Computed values

Task: estimate the PBE result for orthorhombic Mg5ZnO6 (Cmmm).
Answer: energy of formation -2.49 eV/atom

Q: What does r²SCAN give for rhombohedral IrCu2Al (R3m)?
A: The energy of formation is -0.27 eV/atom.

Task: estimate the r²SCAN result for cubic K2TaVO6 (Fm-3m).
Answer: energy of formation -2.61 eV/atom

Task: estimate the PBEsol result for tetragonal HfTi2VO8 (P-4m2).
Answer: energy of formation -3.07 eV/atom

Q: What does PET-OMat-S (machine-learned potential) give for rhombohedral In4Ga3Sb6As (R3m)?
A: The energy of formation is -0.13 eV/atom.

Task: estimate the PBEsol result for monoclinic MgHgZn2Te4 (Cm) (remark: doubtful: it includes the strain energy of another functional's geometry).
Answer: energy of formation -0.50 eV/atom

Q: What does PBE give for cubic LiNi (Pm-3m)?
A: The energy of formation is 0.16 eV/atom.

Task: estimate the PW91 result for tetragonal Ba2AlNbSe6 (P4/mmm) (remark: doubtful: it includes the strain energy of another functional's geometry).
Answer: energy of formation -1.17 eV/atom

Task: estimate the MACE-MPA-0 (machine-learned potential) result for rhombohedral Mg2HfSiO6 (R3).
Answer: energy of formation -3.05 eV/atom

Q: What does PBE give for rhombohedral MgZnNI (R3m)?
A: The energy of formation is -0.25 eV/atom.

Task: estimate the PBE result for tetragonal HZO (P4/nbm).
Answer: energy of formation -3.45 eV/atom

Task: estimate the PET-OMAD-S (machine-learned potential) result for monoclinic WTi2SnS8 (C2/m).
Answer: energy of formation -0.90 eV/atom

Task: estimate the PBEsol result for orthorhombic Nb3CN2 (Pmmn) (remark: doubtful: it includes the strain energy of another functional's geometry).
Answer: energy of formation -1.16 eV/atom

Task: estimate the PBEsol result for hexagonal silicon carbide (P63/mmc) (remark: doubtful: it includes the strain energy of another functional's geometry).
Answer: energy of formation 0.43 eV/atom
Measurements on SiC (phase not stated) find a formation enthalpy of -67 kJ/mol, or -0.347 eV/atom (298 K).

Q: What does MS2 give for trigonal GeSiCSn (P3m1) (remark: doubtful: it includes the strain energy of another functional's geometry)?
A: The energy of formation is 0.55 eV/atom.

Task: estimate the PBEsol result for rhombohedral Y3ScO6 (R-3).
Answer: energy of formation -3.70 eV/atom